Simulation summary

PBEsol on r²SCAN+rVV10 geometries predicts that an unsupported 8-cation-layer (011) slab cleaved from ferroelectric o-ZrO2 (Pca21) (bulk P along [001], H2O surface density of 4 per 38 Å² on each of the two faces) (remark: not checked against measurements; some molecules are loosely bound and turn easily; sensitive to the arrangement of H) has a vacuum-level shift on going from the negatively to the positively polarised face of -0.68 eV. r²SCAN+rVV10 gives an unsupported 12-cation-layer (101) slab cleaved from ferroelectric o-HfO2 (Pca21) (c-axis polarization, 36 Å² cell, 3 H2O added to each surface, 1 H⁺ relocated from the positively poled to the negatively poled surface) (remark: not checked against measurements; some molecules are loosely bound and turn easily; sensitive to the arrangement of H) a vacuum-level shift on going from the negatively to the positively polarised face of 1.17 eV and a change in ionization potential relative to the bare film (from the bulk VBM, averaged over both surfaces) of -0.36 eV.